First-principles data

Compound	Symmetry	Case	Method	Remark	Result
LaY₄Au₅(110) surface	No. 123	10.0 Å film	r²SCAN+SOC	-	work function 3.22 eV
HfFe₅B₂	No. 71	chlorine on the boron site, 25% Cl	r2SCAN	-	lattice constant a 3.271 Å; lattice constant b 6.759 Å; lattice constant c 8.547 Å; mean distance from the doped site to its 7 nearest neighbours 2.402 Å; change in volume per atom 6.960 %
MgRhZn	No. 139	-	PBEsol	-	density of states within about 0.2 eV of the Fermi level 0.444 states/eV per atom; elastic constant C11 94.59 GPa; elastic constant C12 98.08 GPa; elastic constant C13 71.88 GPa; elastic constant C33 138.6 GPa; elastic constant C44 -6.62 GPa
ordered SrSi₀.₅Ge₀.₅S₃	No. 225	-	PBEsol	-	transverse speed of sound in a polycrystal 3.091 km/s; elastic Debye temperature 373.6 K
Ta₂V₃Ni	No. 166	neutral nickel vacancy defect, 24-atom cell	r2SCAN	-	mean outward shift of the defect site's first shell of neighbours -0.110 Å; largest shift of a host atom 0.133 Å
MnFePd2Ni4	P4/mmm	Cu substituting for Pd (next to 4 Fe and 8 Ni), under +0.5% of biaxial strain in the (001) plane, 25% Cu	PBEsol	doubtful: the average over energy may be far from the value at the Fermi level itself, and can even change the other way	spin polarisation near the Fermi level -25.11 %
Y₄Au₃Al	No. 25	neutral aluminum vacancy defect, 32-atom cell, from the pure elements	r2SCAN	-	formation energy 1.31 eV
Mg2Pt3Pd8	P-1	-	r2SCAN	-	density of states within about 0.4 eV of the Fermi level 1.022 states/eV per atom
Os₅Ru₄As₆	No. 146	-	SevenNet-0 (machine-learned potential)	-	formation energy 0.13 eV per atom
Ta₄MoS₁₀	No. 160	vanadium on the tantalum site (site 4 of 4), 25% V	r2SCAN	-	density of states within about 0.4 eV of the Fermi level 0.344 states/eV per atom; spin polarisation near the Fermi level -22.42 %; net spin moment of the cell 2.799 μB; largest spin moment on one atom 1.043 μB
ErAuSn(101̄0) surface	No. 186	4.0 Å film	PBEsol	doubtful	density of states within about 0.2 eV of the Fermi level 3.061 states/eV per atom
Cu₃NbS₃Se	No. 160	magnesium on the copper site, 1 in 12	TM	doubtful: it includes the strain energy of another functional's geometry	substitution energy -0.20 eV
CaFe₂Si₂	No. 139	neutral silicon vacancy defect, 25-atom cell	PBEsol+DMFT	-	largest lasting moment of a d shell in the paramagnet 1.854 μB; largest instantaneous moment of a d shell 2.330 μB
Mo₂VSe₂Te₄	No. 156	-	rMS-RPBEl	-	largest spin moment on one atom 1.232 μB
magnesium orthovanadate	No. 64	bromine on the oxygen site (site 1 of 3), 1 in 16	PBEsol+DMFT	-	largest lasting moment of a d shell in the paramagnet 0.994 μB; largest instantaneous moment of a d shell 1.612 μB
V₂Rh₃(010) surface	No. 71	5.4 Å film	PBEsol	doubtful: the cells may differ in a second way, such as a distortion that only some of them made, so their differences needn't come from the stated change	magnetic moment 0.50 μB per atom
TaWMo₄Al₂	No. 166	-	r²SCAN+SOC	-	density of states within about 0.2 eV of the Fermi level 0.827 states/eV per atom
t-hafnium oxide	-	vanadium on the hafnium site, 1 in 16	r2SCAN	doubtful: two programs disagree under PBEsol	substitution energy 3.83 eV
Pt3In2	P63/mmc	Pd substituting for Pt, 1 in 24	LDA	doubtful: it includes the strain energy of another functional's geometry	substitution energy -0.12 eV
MoAl(001) surface	No. 227	6.2 Å film	r2SCAN	-	density of states within about 0.2 eV of the Fermi level 0.564 states/eV per atom
FeCo₅Ga₂	No. 139	aluminum on the gallium site, 1 in 8	vdW-DF2	-	density of states within about 0.4 eV of the Fermi level 0.909 states/eV per atom; spin polarisation near the Fermi level -52.65 %; net spin moment of the cell 35.28 μB; largest spin moment on one atom 2.656 μB
titanium dioxide-II	-	phosphorus on the titanium site, 1 in 16	HSE06	doubtful: it includes the strain energy of another functional's geometry	substitution energy 5.66 eV
Sc2TiMnSi2	P-4m2	(001) surface, 21.1 Å film	r2SCAN	doubtful	work function 2.94 eV
BaSrZnAs2	Cmc21	Sb substituting for Zn, 1 in 6	PBEsol	-	computed widest gap near the Fermi level 0.373 eV; computed gap between filled and empty levels 0.000 eV